The (0 1 0) facet of La<sub>8</sub>Al<sub>2</sub>Ge (space group C2/m) (film thickness 7.8 Å) was studied in HSEsol, where its N(E) within ~0.2 eV of E<sub>F</sub> equals 0.867 states/eV per atom.
Within LDA, the (001) surface of ZrTiPd (space group P4/nmm) (10.5 Å film) is found to have a N(E) within ~0.2 eV of E<sub>F</sub> of 1.910 states/eV per atom.